formula & symmetry & theory & remark & ΔE_f [eV atom⁻¹] \\
\hline
Sb2In2Se3Te3 & R3m & r2SCAN+D3(BJ) & - & -0.38 \\
rhombohedral SrPtI6 & R-3m & optB88-vdW & doubtful: it includes the strain energy of another functional's geometry & -1.03 \\
TiPtNiHg & I-4m2 & HSE06 & doubtful: it includes the strain energy of another functional's geometry & -0.42 \\
trigonal W2CoPt2Si4 & P3m1 & SOGGA11 & - & -0.06 \\